- Ga-doped Ge (10^19.8 cm⁻³) grown at 850 °C: VASP (PBEsol) (remark: an upper limit) log10 of the number of compensating elementary charges per cm³ 12
- WS2, doped with 10^20.6 cm⁻³ Ta, grown at 1000 °C with anion share 0.8 and 10^−3.5 bar of hydrogen, annealed at 425 °C: VASP (PBEsol) (remark: hydrogen from H2 or its compound with the anion, whichever gives it the lower chemical potential; an upper limit) log10 of the number of compensating elementary charges per cm³ 12